1. amorphous HfO2 with 6.7 OH per nm², (cyclopentadienyl)tris(dimethylamido)hafnium adsorbed on a full inhibitor layer of 1,2,4-triazole (bound by triazole + OH* → C2H2N3* + H2O; 4.2 per nm²), 1.19 nm² cell, gas at 10 Pa: transition-state theory on optB88-vdW//r2SCAN+rVV10 (remark: not checked against measurements; one patch of a glass that a learned potential made; with estimated vibrations) log10(θ) at adsorption-desorption equilibrium for the intact molecule, 250 °C, reactions ignored -9.4
2. pristine (100) surface of TiN, tricarbonyl(trimethylenemethane)ruthenium adsorbed on a full inhibitor layer of p-toluidine (bound by toluidine → C7H8N* + ½ H2; 5.6 per nm²), 1.78 nm² cell, gas at 10 Pa: transition-state theory on optB88-vdW//r2SCAN+rVV10 (remark: not checked against measurements; its electronic state is in doubt; with estimated vibrations) log10(θ) at adsorption-desorption equilibrium for the intact molecule, 250 °C, reactions ignored -9.9
3. non-crystalline SiO2 with 4.1 surface OH groups per square nanometer, HfCl4 adsorbed on a full inhibitor layer of octylphosphonic acid (bound by OctPO3H2 + OH* → PC8H18O3* + H2O; 4.1 per nm²), less one molecule per cell,, 1.45 nm² cell, gas at 10 Pa: transition-state theory on optB88-vdW//r2SCAN+rVV10 (remark: not checked against measurements; it binds more strongly between the inhibitors; one patch of a glass that a learned potential made; rates may be too high at low temperature; the reference layer relaxed to a lower form; the slab has a lower form; with estimated vibrations) log10(θ) at adsorption-desorption equilibrium for the intact molecule, 250 °C, reactions ignored -6.1